Simulation summary

PBE0 predicts that cadmium hexafluorozirconate (CdZrF₆) (Fm3̄m, cubic) has a magnetization M of 0.0 μB/atom.